Computed values

Crystal & Symmetry & System & Functional & Remark & Energy per atom referenced to the Amm2 atomic arrangement [meV atom⁻¹] \\
\hline
SnPbTe$_{2}$ & P-1, #2 & C2/m site ordering & hybrid DFT (HSE06) & doubtful: it includes the strain energy of another functional's geometry & 0.863 \\